* Pb-doped Al Σ5 (210)[001] symmetric tilt grain boundary (fcc), 1 solute atom per 0.89 nm²: RPBE (remark: the same calculation in r2SCAN missed its lab check) lowest segregation energy, referenced to a substitutional site in bulk Al (negative values favour segregation) -1.06 eV